Within LDA, VW (Fd-3m) is found to have an E<sub>f</sub> of -0.1 eV atom⁻¹.

Within PBEsol, CaY3 (P-6m2) is found to have an E<sub>f</sub> of 0.1 eV atom⁻¹.

Within PET-OMat-S (machine-learned potential), LiPbRuTa (F-43m) is found to have an E<sub>f</sub> of 0.0 eV atom⁻¹.

LuO<sub>4</sub>Ta (Cmc2<sub>1</sub>) was studied in HSE06, where its E<sub>f</sub> equals -3.3 eV atom⁻¹.

NbWRuC₃ (Cm, monoclinic) was studied in HSE06 (remark: doubtful: it includes the strain energy of another functional's geometry), where its E<sub>f</sub> equals 0.0 eV atom⁻¹.

Within PET-MAD-S 1.6 (machine-learned potential), Ca<sub>4</sub>Po<sub>3</sub>Te (Pm-3m) is found to have an E<sub>f</sub> of -1.7 eV atom⁻¹.

Rb<sub>2</sub>SScSe<sub>3</sub>Y (Pm) was studied in r²SCAN, where its E<sub>f</sub> equals -2.0 eV atom⁻¹.

H<sub>4</sub>Li<sub>4</sub>O<sub>3</sub>S (Pm) was studied in RPA@r2SCAN, where its E<sub>f</sub> equals -1.4 eV atom⁻¹.

ClLiO<sub>4</sub> (I-42m) was studied in r²SCAN, where its E<sub>f</sub> equals -0.6 eV atom⁻¹. As measured, ClLiO4 (Pnma) has a formation enthalpy of -0.6581 eV/atom (298.15 K).

Al<sub>2</sub>SnTe (I-42d) was studied in GAM, where its E<sub>f</sub> equals 0.5 eV atom⁻¹.

Within r²SCAN, MgS<sub>4</sub>Tl<sub>2</sub> (R-3m) (remark: doubtful: it includes the strain energy of another functional's geometry) is found to have an E<sub>f</sub> of -0.6 eV atom⁻¹.

Within AM05, Zn7Se2Te5 (C2/m) (remark: doubtful: it includes the strain energy of another functional's geometry) is found to have an E<sub>f</sub> of -0.1 eV atom⁻¹.

Within HSE06, TiV2Ga4 (I4/mmm) is found to have an E<sub>f</sub> of -0.4 eV atom⁻¹.

Pd3PtSn4 (Pm) was studied in revTPSS (remark: doubtful: it includes the strain energy of another functional's geometry), where its E<sub>f</sub> equals -0.6 eV atom⁻¹.

Within PBEsol, ordered In<sub>0.8</sub>Al<sub>0.2</sub>As<sub>0.6</sub>Sb<sub>0.4</sub> (Cm) is found to have an E<sub>f</sub> of -0.2 eV atom⁻¹.

AgMo<sub>3</sub> (Cmmm) was studied in HSE06 (remark: doubtful: it includes the strain energy of another functional's geometry), where its E<sub>f</sub> equals 0.3 eV atom⁻¹.